Computed values

We ran DFT (r2SCAN) on V_{Mo}^{×} (site 3 of 3) in triclinic TiMo3S6Te2 in P1, No. 1 (24-atom supercell) (remark: doubtful: the cell, or its vacuum, may be too small for this result) and found that its density of states within about 0.4 eV of the Fermi level is 0.519 states/eV per atom. We ran DFT (PBEsol) on a (0001) film of TaRu3 (about 9 Å thick) and found that its work function is 4.68 eV.